DFT results

GGA-PBE gives rhombohedral AgCuBr2 in #160 (uniaxial strain ∥ [0001]: +0.75%) a CBM effective mass of 0.14 m0.

r²SCAN gives GaAlN2 in P3m1 a formation energy from the elements of -1.18 eV per atom.